Computed values

Compound, Case, Functional, Remark, s-channel spin population in the atom's projector augmented-wave sphere [electrons], np↑ − np↓ within the atomic PAW sphere [electrons]
amorphous InGaZnO4 with a low mass density of 5.53 g cm⁻³, "O atom (neighbours Ga at 1.80 Å (which has 4 O), Zn at 1.94 Å (4 O), In at 2.22 Å (6 O); 2.55 Å from the defect) at an O vacancy holding two H (charge +1; as two H on metals; the missing O was bonded to 2 In, 1 Ga and 1 Zn; nearest metals Ga at 1.7 Å, Zn at 2.0 Å, In at 2.6 Å, In at 2.9 Å and Ga at 3.1 Å)", HSE06 on r2SCAN geometries, a learned potential made the glass; the structure isn't a minimum in HSE06; this form is never the stable one in HSE06, 0.002, 0.036